Computed values

We ran r2SCAN on r2SCAN+rVV10 geometries on a free-standing TiO$_{2}$(110) thin film (rutile, P42/mnm, 6 cation layers) (p(2×1), clean surfaces, 1 Ce on Ti sites per 38 Å², dopants in the central layers) (remark: not checked against measurements) and found that its solution energy (taking up fluorite CeO2 and giving off rutile TiO2) is 2.151 eV per Ce and its absolute value of the change in the vacuum potential jump on dopant incorporation is 0.43 eV.